{"compound": "Rh₄FeZrMg₂", "space_group": "P4/mmm, #123", "method": "DFT (r2SCAN)", "calculated energy band gap [eV]": 0.00}
{"compound": "ThCeSe₂", "space_group": "I4₁/amd, #141", "method": "r²SCAN+rVV10", "density of states at the Fermi level with spin-orbit coupling [per eV per atom]": 0.78}
{"compound": "In3HfF9", "space_group": "Cc", "method": "DFT (r2SCAN)", "average volume of indium atoms by Bader partitioning [Å^3]": 20.9, "average volume of hafnium atoms by Bader partitioning [Å^3]": 9.9, "average volume of fluorine atoms by Bader partitioning [Å^3]": 16.7}
{"compound": "C₁₂H₁₆N₂O₅S", "space_group": "P1̄, #2", "method": "hybrid DFT (HSE06)", "calculated minimum direct energy gap [eV]": 4.56, "calculated band gap including spin-orbit coupling [eV]": 4.56}
{"compound": "Zn₃CaCs₂F₁₂", "space_group": "R3̄m, #166", "method": "DFT (r2SCAN)", "magnetic moment per atom [μB/atom]": 0.11}
{"compound": "SrCa2Cl6", "space_group": "P-31m", "method": "r²SCAN+rVV10", "effective hole mass parallel to the ab plane [m_e]": 9.7, "effective mass of holes in the c direction [m_e]": 1.2}
{"compound": "Nb₂CuSe₄", "space_group": "P3m1, #156", "method": "r²SCAN+rVV10", "shortest Cu–Se bond length [angstrom]": 2.30, "shortest Nb–Se bond length [angstrom]": 2.59}
{"compound": "Sn₂Pt₃Ge₂", "space_group": "C2/m, #12", "method": "DFT (r2SCAN)", "absorption cross section per particle volume (C_abs/V) for a small sphere immersed in water, 400 to 700 nm [μm²/μm³]": 14, "absorption cross section per particle volume (C_abs/V) for a small sphere immersed in water, 700 to 1350 nm [μm²/μm³]": 4.0}
{"compound": "Re₃HS₄", "space_group": "C2/m, #12", "method": "DFT (r2SCAN)", "electron effective mass [m_e]": 0.63}
{"compound": "C₁₁H₁₁N₃O₇", "space_group": "P1̄, #2", "method": "r²SCAN+rVV10", "average volume of carbon atoms by Bader partitioning [Å^3]": 7.8, "average volume of hydrogen atoms by Bader partitioning [Å^3]": 4.0, "average volume of oxygen atoms by Bader partitioning [Å^3]": 17.1, "average volume of nitrogen atoms by Bader partitioning [Å^3]": 15.2}
{"compound": "Sc4Si2C", "space_group": "C2/m", "method": "DFT (r2SCAN)", "remark": "metallic, and in good metals electrons carry most of the heat", "Pugh's ductility index (B/G)": 1.58, "longitudinal wave velocity [km/s]": 7.48, "S-wave velocity VS [km/s]": 4.38, "average speed of sound [km/s]": 4.86, "Debye temperature [K]": 558, "amorphous limit of the lattice thermal conductivity [W/(m·K)]": 1.3}
{"compound": "Heusler SnNi₂Sc", "space_group": "Fm3̄m, #225", "method": "DFT (r2SCAN)", "ħω_p [eV]": 4.11, "vF,rms [×10⁵ m/s]": 4.16, "resistivity–mean free path product (ρλ) [×10⁻¹⁶ Ω m²]": 12.7}